compound & symmetry & case & theory & surface formation energy [J m-2] \\
\hline
tetragonal Ta$_2$NbW$_5$ (100) & I4/mmm & 4.5 Å film & GGA-PBEsol & 3.2 \\